Calculated properties

crystal; system; method; remark; net s spin on the atom (in its PAW sphere) [electrons]; net p spin on the atom (in its PAW sphere) [electrons]; net d spin on the atom (in its PAW sphere) [electrons]
amorphous InGaZnO4 (cooled at 3 K/ps); "Zn atom (neighbours O at 1.89, 1.92, 1.95 and 2.08 Å; nearest metal Ga at 3.15 Å; 2.8 Å from the defect) at interstitial H (charge 0; as H on metal; nearest metals Zn at 1.7 Å, Ga at 2.1 Å, Zn at 2.8 Å, Ga at 3.2 Å and In at 3.4 Å)"; HSE06 on r2SCAN geometries; "a learned potential made the glass; this form is never the stable one in HSE06"; -0.001; -0.001; 0.000